DFT results

Formula & Symmetry & Functional & Remark & Total magnetic moment per atom [μ_B/atom] \\
\hline
HfTi₂InB₂ & R3m & PBE & - & 0.00 \\
ScNbBe2C2 & P-6m2 & r2SCAN & - & 0.00 \\
Ga6Al & R-3m & r2SCAN+rVV10 & - & 0.00 \\
AgBiF₄ & I4₁/amd & r2SCAN+rVV10 & - & 0.00 \\
Cu₂ZnGeO₄ & C222 & HSE06 & - & 0.00 \\
Ruddlesden-Popper Ba2ZrO4 & I4/mmm & r2SCAN & - & 0.00 \\
BaGeP₂S₆ & P2₁ & r2SCAN & - & 0.00 \\
NaAsF₆ & R3 & r2SCAN & - & 0.00 \\
KTmS2 & R-3m & r2SCAN & 4f moments left out & 0.00 \\
Rb2KPOS3 & Cm & r2SCAN & - & 0.00 \\
TiNb₁₁CuSn₃ & Pmm2 & r2SCAN & - & 0.00 \\
La₄H₁₁ & I4/mmm & r2SCAN+rVV10 & - & 0.00 \\
Ba₄HfSn₃O₁₂ & Im3̄m & r2SCAN & - & 0.00 \\
Mo₂B₃ & P6₃/mmc & r2SCAN & - & 0.00 \\
HgTh₂N₂Se₂ & P4₂/nmc & HSE06 & - & 0.00 \\
Sr₂Mg₃Al & R3̄m & r2SCAN & - & 0.00 \\